Compound & Symmetry & Theory & Compression modulus [GPa] \\
\hline
CaAl$_{2}$As$_{2}$O$_{7}$ & R$\bar{3}$c & DFT-r2SCAN & 78 \\